First-principles data

[PBEsol on HSE06 geometries] monoclinic HfO2 (P21/c), Ti on Hf's site next to a vacancy of O, charge -1, spin 1/2, on the O site with 3 Hf at a mean 2.08 Å, about C1 symmetry, nucleus: Hf with 6 O at 2.03 to 2.28 Å, 3.79 Å from the atom with the most spin (remark: hardly checked against measurements for such a metal; the isotropic part lacks core polarization): isotropic ¹⁷⁷Hf hyperfine coupling a = -48.0 MHz, axial ¹⁷⁷Hf hyperfine coupling b (A∥ = a + 2b) = -2.07 MHz